Calculated properties

r²SCAN predicts that a neutral S vacancy defect in Ba3SiS5 (No. 62) (S-rich) has a formation enthalpy of 3.01 eV. r²SCAN gives a neutral Br vacancy defect in Ho6As5Br (No. 12) (Br-rich) a formation enthalpy of 3.45 eV. r²SCAN gives a neutral Ag vacancy defect in CdAg4Ge2S7 (No. 9) (Ag-rich) a formation enthalpy of 0.93 eV. PBEsol gives a neutral In vacancy defect in Zr7In3N2 (zirconium indium nitride) (No. 65) (In-rich) a formation enthalpy of 3.03 eV. r²SCAN predicts that a neutral O vacancy defect in Ca2IrO4 (calcium iridium oxide) (No. 189) (O-rich) has a formation enthalpy of 3.69 eV. r²SCAN gives a neutral N vacancy defect in LiMoN2 (lithium molybdenum nitride) (No. 160) (N-rich) a formation enthalpy of -1.44 eV. r2SCAN+rVV10 predicts that a neutral N vacancy defect in Ca2PtN2 (calcium platinum nitride) (No. 139) (N-rich) has a formation enthalpy of 1.67 eV. r²SCAN predicts that a neutral Ge vacancy in CaGe4O9 (C2) (Ge-rich) has a formation enthalpy of 9.27 eV. r²SCAN gives a neutral Te vacancy defect in Cu2AgAsTe4 (No. 121) (Te-rich) a formation enthalpy of 0.96 eV. r²SCAN gives a neutral Rh vacancy defect in intermetallic Ti2Rh5Ga (No. 55) (Rh-rich) a formation enthalpy of 2.18 eV. r²SCAN predicts that a neutral Nb vacancy defect in InNb3O9 (indium niobium oxide) (No. 4) (Nb-rich) has a formation enthalpy of 13.40 eV. r²SCAN predicts that a neutral Cu vacancy defect in Rb2Cu2ThS4 (rubidium copper thorium sulfide) (No. 12) (Cu-rich) has a formation enthalpy of 0.69 eV. r²SCAN gives a neutral Ag vacancy in AgCd2GaS4 (I-42m) (Ag-rich) a formation enthalpy of 1.29 eV. r2SCAN+rVV10 gives a neutral O vacancy in Pb2PtO4 (Pbam) (O-rich) a formation enthalpy of 2.73 eV. r²SCAN gives a neutral Al vacancy in ZnAl2GeN4 (Pmn21) (Al-rich) a formation enthalpy of 9.49 eV. r²SCAN predicts that a neutral Cd vacancy defect in SrCdO2 (strontium cadmium oxide) (No. 62) (Cd-rich) has a formation enthalpy of 3.98 eV. r²SCAN predicts that a neutral Se vacancy defect in Cs3BiSe3 (cesium bismuth selenide) (No. 198) (Se-rich) has a formation enthalpy of 2.22 eV. r²SCAN predicts that a neutral Nb vacancy defect in cubic pyrochlore Nb2Cd2O7 (Nb-rich) has a formation enthalpy of 13.34 eV. r2SCAN+U gives a neutral O vacancy defect in cubic NiO (O-rich) a formation enthalpy of 4.64 eV. r²SCAN gives a neutral Bi vacancy defect in La3BiO7 (lanthanum bismuth oxide) (No. 63) (Bi-rich) a formation enthalpy of 7.91 eV. r²SCAN predicts that a neutral In vacancy defect in ScInTe2 (scandium indium telluride) (No. 166) (In-rich) has a formation enthalpy of -0.26 eV. r2SCAN+rVV10 gives a neutral Se vacancy defect in SbAsSe3 (No. 62) (Se-rich) a formation enthalpy of 1.38 eV. r²SCAN predicts that a neutral C vacancy in ZrTa3C4 (Cmmm) (C-rich) has a formation enthalpy of 0.70 eV. r²SCAN gives a neutral N vacancy defect in CsWN2 (cesium tungsten nitride) (No. 227) (N-rich) a formation enthalpy of 3.01 eV. r²SCAN gives a neutral Ni vacancy defect in Ti4NiSi (titanium nickel silicide) (No. 124) (Ni-rich) a formation enthalpy of 2.22 eV. r²SCAN gives a neutral Sn vacancy in La3PtSn (Pnma) (Sn-rich) a formation enthalpy of 2.96 eV. r2SCAN+rVV10 gives a neutral S vacancy defect in InGeS3 (No. 162) (S-rich) a formation enthalpy of 1.69 eV. r2SCAN+rVV10 gives a neutral Mn vacancy in MnPS3 (C2/m) (Mn-rich) a formation enthalpy of 3.41 eV. PBEsol gives a neutral Nb vacancy defect in NbPtGe (niobium platinum germanide) (No. 62) (Nb-rich) a formation enthalpy of 1.01 eV. r²SCAN gives a neutral W vacancy in RbLaW2O8 (C2/m) (W-rich) a formation enthalpy of 13.15 eV. r²SCAN predicts that a neutral Cu vacancy in CuMg2GaSe4 (I-42m) (Cu-rich) has a formation enthalpy of 0.72 eV. r2SCAN+U predicts that a neutral O vacancy defect in LiNi3AlO5 (lithium nickel aluminum oxide) (No. 12) (O-rich) has a formation enthalpy of 4.49 eV.